First-principles data

compound, space group, method, computed bandgap [eV]
Li2Ta4O11 (lithium tantalum oxide), R-3c, an optimally tuned hybrid with spin-orbit coupling, 5.52
strontium magnesium diphosphate, P21/c, r²SCAN, 6.26